First-principles data

SnPb$_{2}$S$_{3}$ [Pmmn] by SOGGA → formation energy -0.50 eV per atom
Pb$_{2}$BaTe$_{3}$ [P-3m1], +1% biaxial strain in the (0001) plane, other dimensions held by GW (G₀W₀@HSE06) → theoretical band gap 1.97 eV
Ca6Mg2CN [P4/mmm] by BLYP → volume 26.9 Å³ per atom
V$_{2}$HfN [Cmmm], on the lattice of HfTi2N by LDA → net magnetic moment 0.07 μB per atom
ordered Hf$_{0.25}$Ti$_{0.75}$Se$_{2}$ [C2/m], at 0.5 GPa by PET-MAD-S 1.6 (machine-learned potential) → volume 22.6 Å³ per atom
ordered Zr$_{0.2}$Ti$_{0.8}$S$_{2}$ [P-3m1] by r²SCAN+D3(BJ) → lattice constant a 3.464 Å, lattice constant c 28.59 Å, density 3.372 g/cm³, mean distance to the nearest neighbour 2.448 Å
Ni$_{5}$CoO$_{8}$ [F-43m], +1% biaxial strain in the (111) plane by r2SCAN (remark: doubtful: the cells may be in different spin or electronic states, so their differences needn't come from the stated change) → net magnetic moment 0.71 μB per atom
ordered Y$_{2}$Se$_{0.5}$Te$_{2.5}$ [C2/m], -2.4% biaxial strain in the (010) plane by HSE06 → volume 32.8 Å³ per atom
Fe6InSb [P4/mmm] by HSE06 → density of states within about 0.2 eV of the Fermi level 0.306 states/eV per atom, spin polarisation near the Fermi level -22.61 %, largest spin moment on one atom 3.046 μB
Ba$_{4}$SiI$_{4}$ [C2/m] by PBEsol → mean distance from the I site to its first shell of neighbours 3.540 Å
CdCu$_{2}$GeTe$_{4}$ [I-4], -4.5% biaxial strain in the (001) plane by HSEsol → theoretical band gap 0.29 eV
AgMg$_{2}$O$_{6}$I [R3], R3 order with 25% unlike pairs by RPA@r²SCAN → energy relative to the R3 order with 100% unlike pairs 38.81 meV/atom